With r²SCAN, we obtain for Ni$_4$SiGe$_3$ [Pm, monoclinic] (under uniaxial strain of -2% in the [010] direction) a longest distance from Ge to its first shell of neighbours of 2.783 Å and a mean transverse strain of 0.773 %.
With GGA-PBE, we obtain for W5Ge3Si7 [Fmm2] (+2.25% biaxial strain in the (001) plane) a longest distance from Ge to its first shell of neighbours of 2.765 Å and a strain normal to the (001) plane of -0.801 %.
With GGA-PBE, we obtain for Sn$_2$GeSiO$_8$ [Cmm2, orthorhombic] a longest distance from Ge to its first shell of neighbours of 1.991 Å.
With GGA-PBEsol, we obtain for Ta10Ge5Si [Fmm2] a longest distance from Ge to its first shell of neighbours of 2.984 Å.